Simulation summary

Crystal; Symmetry; Case; Method; Remark; Result
YNi3Zn2; P6/mmm; -; LDA; -; density of states N(E) averaged over approximately EF ± 0.2 eV 0.461 states/eV per atom
ordered Al0.25Ga0.75As0.25Sb0.75; Pmm2; -; r²SCAN; -; atomic volume 27.3 A^3/atom
Y2CrN; R-3m; -; HSE06; -; "C13 21.24 GPa; C33 110.0 GPa; C44 27.06 GPa; maximum spin magnetic moment on a single atom 4.384 μ_B; isotropic Poisson ratio (VRH) 0.240; longitudinal wave velocity of the polycrystalline aggregate 5.002 km/s"
Be3Zn3S5Se; P3m1; +2% biaxial strain in the (0001) plane; B1WC; -; calculated smallest direct gap 3.361 eV
ordered Cs0.5K0.5BeBr3; Cm; +0.75% biaxial strain in the (100) plane; HSE06; -; calculated band gap 5.58 eV
W2Co; Cmmm; -; r²SCAN; -; atomic volume 14.0 A^3/atom
Pt3Cu2; R-3m; -; r²SCAN; -; calculated band gap 0.00 eV
Sc4GaB3O12; P-1; -; optB88-vdW; doubtful: it includes the strain energy of another functional's geometry; formation energy -2.89 eV per atom